First-principles data

Task: estimate the r²SCAN ΔSCF on HSE06 geometries result for an O atom (bonded to 4 Hf at 2.11 to 2.36 Å; 2.3 Å from the defect's centre; 5.2 Å into the monoclinic HfO2 from the interface) at an O vacancy (charge +1; spin moment 1 μB; 5.9 Å into the monoclinic HfO2 from the interface) in a stack of monoclinic HfO2(001) slab supported on non-crystalline SiO2 (remark: atoms' shifts narrowly missed their lab check; one small model of the interface; the mean of any spin-split line).
Answer: defect-induced shift in the O 1s binding energy of the same atom 0.46 eV

Q: What does LAK ΔSCF on r²SCAN geometries give for an O atom (of a hydroxyl; neighbours Ga at 1.86 Å (which has 4 O), Zn at 2.16 Å (4 O), Zn at 2.20 Å (4 O); H at 1.046 Å; 1.05 Å from the defect) at interstitial H (charge -1; as a hydroxyl; nearest metals Ga at 2.3 Å, Zn at 2.4 Å, Zn at 2.6 Å, Zn at 2.7 Å and Zn at 2.9 Å) in amorphous Ga-Zn oxide (Ga:Zn = 1:1) (remark: a learned potential made the glass; metals trap two of the electrons; without the cell's charged background, about 0.2 eV higher per unit of positive charge)?
A: The O 1s XPS binding energy shift vs. the mean over O atoms in the defect-free film is 1.14 eV.